We ran r2SCAN+U on sodium titanium tantalum oxide (NaTiTaO$_{5}$) (space group C2/c) and found that its heat of formation is -3.06 eV/atom.
We ran PBE on magnesium manganese nitride (MgMnN$_{2}$) (space group Fd-3m) and found that its heat of formation is -0.56 eV/atom.
When tetragonal Ruddlesden-Popper Sr$_{3}$Hf$_{2}$O$_{7}$ (space group I4/mmm) is calculated with HSE06+D3, the heat of formation is -3.43 eV/atom.
When sodium strontium arsenide (NaSrAs) (space group P6$_{3}$/mmc) is calculated with HSEsol, the heat of formation is -0.91 eV/atom.
When Pb3SI3Br (space group P21/m) is calculated with PBE, the heat of formation is -0.67 eV/atom.
When Ca2SiSe4 (space group Fd-3m) is calculated with r2SCAN+rVV10, the heat of formation is -1.37 eV/atom.
We ran r2SCAN+U on tavorite-type Li$_{2}$V(PO$_{4}$)F and found that its heat of formation is -2.63 eV/atom.
When intermetallic NbAuAl (space group P4$_{1}$22) is calculated with r²SCAN, the heat of formation is -0.39 eV/atom.
When LiSnN (space group R3m) is calculated with vdW-DF-cx, the heat of formation is -0.27 eV/atom.
We ran HSE06 on Na$_{2}$HfTeO$_{6}$ (space group P2$_{1}$/c) and found that its heat of formation is -2.11 eV/atom.
We ran HSE06 on Pb$_{2}$Cl$_{3}$F (space group Fdd2) and found that its heat of formation is -1.47 eV/atom.
We ran PBE on Lu2O2(SO4) (space group C2/c) and found that its heat of formation is -2.60 eV/atom.